Sc4IrZn3 [P4/mmm]
functional: r2SCAN
cell volume per atom: 17.9 A^3/atom

Al4SnSiTe2 [I-4]
functional: PBEsol
K0: 51 GPa

HfCu3Se4 [P-43m]
functional: PBEsol
largest normal-mode wavenumber at the simulation cell's Brillouin-zone center: 260.9 1/cm
polycrystalline Poisson's ratio ν (Hill average): 0.286
vL (polycrystal): 3.023 km/s
shear sound speed (polycrystalline): 1.654 km/s
θD^el: 196.0 K

Nb2V3Cr [Cmmm]
functional: r2SCAN
cell volume per atom: 14.6 A^3/atom

molybdenum disulfide [P63mc]
functional: PBEsol+DMFT
maximum PM-phase persistent d-shell moment: 0.107 μB
maximum equal-time d-shell moment: 1.782 μB
effective mass enhancement: 1.098

MoSi2-type Au2Al, +1% biaxial strain in the (110) plane
functional: PET-OMAD-S (machine-learned potential)
cell volume per atom: 16.2 A^3/atom

BaCuAl3 [I4mm]
functional: PET-OMat-S (machine-learned potential)
remark: without LO-TO splitting
highest-frequency Γ mode without LO–TO splitting: 262 1/cm

SnSiC [P-3m1], +1.5% uniaxial strain along [1-100]
functional: SevenNet-0 (machine-learned potential)
cell volume per atom: 20.4 A^3/atom

PdPbS4 [C2/m]
functional: rVV10
K0: 48 GPa

CaAg2Ge [R-3m]
functional: HSE06
formation energy: -0.19 eV atom⁻¹

BeMg3Te4 [Cm], -1% uniaxial strain along [010]
functional: SCAN+rVV10
ΔE vs. the undeformed cell: 0.463 meV atom⁻¹
σ_uniaxial (tensile > 0): -0.483 GPa

Fe2Co3Pd [P4mm]
functional: r2SCAN+rVV10
magnetization M: 2.00 μB/atom

Al2SiSe [I-42d]
functional: PET-OMAD-S (machine-learned potential)
K0: 62 GPa

Ta4NiIr7 [C2/m], +1% biaxial strain in the (001) plane
functional: PBEsol
remark: without LO-TO splitting
highest-frequency Γ mode without LO–TO splitting: 202 1/cm

Ti6Sc2O [P-3m1]
functional: PBEsol+DMFT
maximum PM-phase persistent d-shell moment: 0.178 μB
maximum equal-time d-shell moment: 1.658 μB
effective mass enhancement: 1.233

CrB-type tantalum monoboride
functional: r2SCAN
electronic DOS in a window of about ±0.2 eV centered on the Fermi energy: 0.201 states/eV per atom
average electron speed at the Fermi level: 6.818 10⁵ m/s
Hill-averaged shear modulus GH: 227.5 GPa
Hill Young's modulus EH: 544.9 GPa
polycrystalline Poisson's ratio ν (Hill average): 0.197
vL (polycrystal): 6.532 km/s